Computed values

Calculations on the (111) surface of Cu2InBSe4 in I-42m with r²SCAN (remark: may be polar) yield a γ_surf of 0.44 J m-2.
With r²SCAN, we obtain for the (0001) surface of CaLaAl in P63/mmc a γ_surf of 0.88 J m-2.
Calculations on the (20-3) surface of monoclinic NbTaSnO6 in Cm with r²SCAN yield a γ_surf of 0.51 J m-2.
With GGA-PBEsol, we obtain for the (20-21) surface of NdVGe3 in P63/mmc a γ_surf of 1.24 J m-2.
With r²SCAN, we obtain for the (11-20) surface of In2SeS2 in P61 a γ_surf of 0.41 J m-2.
Calculations on the (100) surface of tetragonal ScLiO2 in I41/amd with r²SCAN yield a γ_surf of 1.05 J m-2.
Calculations on the (100) surface of orthorhombic TaCu3Se2S2 in Cmm2 with r²SCAN yield a γ_surf of 0.61 J m-2.
With r²SCAN, we obtain for the (11-1) surface of Ba2NpNbO6 in C2/m a γ_surf of 0.92 J m-2.